{"compound": "bare Pt(111)", "system": "reaction C4H7O* → C4H6O + H* at a full inhibitor layer of butanal (bound by butanal → C4H7O* + ½ H2; 5.4 per nm²), 1.67 nm² cell", "method": "r2SCAN+rVV10", "remark": "the reference surface relaxed to a lower form", "partial charge of the reacting Pt atom at the transition state from Bader analysis [e]": 0.06, "partial charge of the reacting H atom at the transition state from Bader analysis [e]": 0.08}